{"formula": "VZrS2Se2", "sg": "C2/m", "xc": "rev-vdW-DF2", "magnetic moment [μB per atom]": 0.17}
{"formula": "K2NaTiOF5", "sg": "I4mm", "xc": "DD-PBE0", "calculated band-gap energy [eV]": 9.05}
{"formula": "CaCo5", "sg": "P6/mmm", "xc": "PBEsol", "remark": "without LO-TO splitting", "top zone-centre optical mode [1/cm]": 289}
{"formula": "RbAgSiCl6", "sg": "P312", "case": "under 1 GPa", "xc": "PBEsol", "atomic volume [Å³/atom]": 27.1}
{"formula": "Zn2GaPN4", "sg": "I-4", "xc": "optB88-vdW", "directionally averaged hole effective mass (harmonic mean) [m0]": 1.026}
{"formula": "Nb2S3Te", "case": "isolated sheet, +1.6% uniaxial strain along the shortest lattice vector", "xc": "WC", "average DOS within approximately ±0.2 eV of the Fermi level [states/eV per atom]": 0.808}
{"formula": "V2Rh2GaAl", "sg": "P-6m2", "xc": "HSE06", "calculated band-gap energy [eV]": 0.00}
{"formula": "MnNi6Ga", "sg": "P4/mmm", "case": "-2.4% uniaxial strain along [001]", "xc": "PBEsol", "unit-cell edge length a [Å]": 3.561, "lattice parameter c [Å]": 6.819, "density [g/cm³]": 9.159, "average nearest-neighbor distance [Å]": 2.461, "shortest Ni–X distance (X in the first shell) [Å]": 2.457, "longest Ni–X distance (X = first-shell neighbor) [Å]": 2.518}
{"formula": "KAlTe2", "sg": "P42/m", "xc": "mBJ", "calculated lowest direct bandgap [eV]": 3.253}
{"formula": "TaNbMn2Cr2", "sg": "Imm2", "xc": "PBEsol", "atomic volume [Å³/atom]": 13.1}
{"formula": "TaNi3Si5", "sg": "Imm2", "xc": "r²SCAN", "unit-cell edge length a [Å]": 3.824, "b lattice parameter [Å]": 11.83, "lattice parameter c [Å]": 5.502, "density [g/cm³]": 6.635, "average nearest-neighbor distance [Å]": 2.336}
{"formula": "ThZrTiO6", "sg": "Cm", "case": "-0.8% uniaxial strain along [100]", "xc": "r2SCAN+rVV10", "atomic volume [Å³/atom]": 13.7}